H/Si(001)-(2×1) (fully covered apart from the reacting sites), band of the antisymmetric B-H stretch of BH2 bonded to two Si (one mode per cell) at the reacting site after the step B2H6(g) → BH3* + BH3(g) (at the two atoms of one dimer (bare Si and bare Si)), 2.4 nm² cell / r2SCAN+rVV10 (remark: the product may have lower forms) / mean length of the stretching bonds 1.198 Å / Cartesian force constant between the bond's two atoms (along the bond) 21.1 eV/Å²
α-cristobalite SiO2(101) with 4.9 single silanols per nm², band of the O-H stretch of weakly hydrogen-bonded OH bonded to Si (the higher in wavenumber of 2 such; 2 modes per cell) at the reacting site after the step O-H* + HfBr4 → O-HfBr3* + HBr, 1.6 nm² cell / rev-vdW-DF2 (remark: the product may have lower forms) / mean length of the stretching bonds 0.975 Å